DFT results

Er3AlC3 (Pmma); r2SCAN+rVV10; calculated density 7.87 g/cc; energy above the convex hull of competing phases 8 meV/atom; DOS at the Fermi level 0.27 per eV per atom
NaZn2Al4 (Cmmm); r2SCAN meta-GGA; calculated density 3.43 g/cc; energy above the convex hull of competing phases 23 meV/atom; E_coh per atom 2.64 eV per atom; DOS at the Fermi level 0.26 per eV per atom
YRhSi (#62); r2SCAN meta-GGA; calculated density 6.77 g/cc; energy above the convex hull of competing phases -8 meV/atom; E_coh per atom 5.85 eV per atom; DOS at the Fermi level 0.42 per eV per atom
D03 Fe3Ge; r2SCAN meta-GGA; calculated density 8.38 g/cc; energy above the convex hull of competing phases 65 meV/atom; E_coh per atom 4.48 eV per atom; DOS at the Fermi level 0.71 per eV per atom
CuGaAl4Se8 (#111); r2SCAN meta-GGA; calculated density 4.34 g/cc; energy above the convex hull of competing phases 9 meV/atom; E_coh per atom 3.83 eV per atom
kesterite-type Ag2ZnGeS4; r2SCAN+rVV10; calculated density 4.73 g/cc; energy above the convex hull of competing phases -10 meV/atom; E_coh per atom 3.52 eV per atom; vs experiment: Ag2ZnGeS4 (tetragonal): density 4.6799 g/cm³ (calculated from X-ray cell)
TiTa2C3 (#71); r2SCAN meta-GGA; calculated density 11.42 g/cc; energy above the convex hull of competing phases -3 meV/atom; E_coh per atom 8.06 eV per atom; DOS at the Fermi level 0.29 per eV per atom
Cu3(AsO4)2 (P-1); r2SCAN+U; calculated density 5.08 g/cc; energy above the convex hull of competing phases -18 meV/atom; vs experiment: Cu3(AsO4)2 (lammerite, P21/c): density 5.18 g/cm³
Nd2Pt4Al3 (#64); r2SCAN meta-GGA; calculated density 11.45 g/cc; energy above the convex hull of competing phases 25 meV/atom; DOS at the Fermi level 0.48 per eV per atom
KAu5 (#191); r2SCAN meta-GGA; calculated density 13.25 g/cc; energy above the convex hull of competing phases -43 meV/atom; E_coh per atom 3.24 eV per atom; DOS at the Fermi level 0.22 per eV per atom
Sc3Cu2Hg4 (#174); r2SCAN meta-GGA; calculated density 10.31 g/cc; energy above the convex hull of competing phases 21 meV/atom; E_coh per atom 2.75 eV per atom; DOS at the Fermi level 0.53 per eV per atom
Hf2TiC2 (#12); r2SCAN meta-GGA; calculated density 10.16 g/cc; energy above the convex hull of competing phases 50 meV/atom; E_coh per atom 7.43 eV per atom; DOS at the Fermi level 0.33 per eV per atom
Mn2Pt5Ga (#55); r2SCAN meta-GGA; calculated density 16.13 g/cc; energy above the convex hull of competing phases -29 meV/atom; E_coh per atom 5.36 eV per atom; DOS at the Fermi level 0.36 per eV per atom
Mn3Fe3Ga2 (#47); r2SCAN meta-GGA; calculated density 7.50 g/cc; energy above the convex hull of competing phases 35 meV/atom; E_coh per atom 3.78 eV per atom; DOS at the Fermi level 0.40 per eV per atom
Ti2TaC (#12); r2SCAN meta-GGA; calculated density 8.41 g/cc; energy above the convex hull of competing phases 84 meV/atom; E_coh per atom 6.72 eV per atom; DOS at the Fermi level 0.84 per eV per atom
rock-salt lithium bromide; r2SCAN+rVV10; calculated density 3.58 g/cc; energy above the convex hull of competing phases -927 meV/atom; E_coh per atom 3.29 eV per atom; vs experiment: density 3.47 g/cm³ (rock salt, 295 K, X-ray density), cohesive energy 148.7 kcal/mol